Calculated properties

low quartz (SiO2), Cr_Si defect, most favourable atomic arrangement for each defect charge by DD-r2SCAN (remark: not checked against measurements) -> relaxation volume (charge -1, Fermi level at the valence band top) 16.8 Å³, relaxation volume (charge -1, Fermi level at the conduction band bottom) -3.9 Å³
F occupying the oxygen site in underdense a-InGaZnO4 (ρ = 4.75 g cm⁻³), charge +1, as a fluoride ion, with F bonded to Zn at 2.07 Å, Zn at 2.08 Å, In at 2.13 Å by r²SCAN (remark: a learned potential made the glass) -> highest harmonic wavenumber of the defect's atoms, with the host held 417 cm-1, Bader charge of that F -0.79 e